Formula, Case, Method, Remark, Thermodynamic charge-state transition energy (+1/-1) from the valence band top of In0.5Ga0.5As [eV]
regular As-As bond with an added N atom near the Al2O3/As-terminated In0.5Ga0.5As(001) interface, "1.2 Å into the In0.5Ga0.5As from interface 1, the upper As-terminated (001) face of In0.5Ga0.5As against Al2O3", HISS, one site in one model; includes a wider rearrangement of the stack; the same calculation in HSE06 missed its lab check, 0.33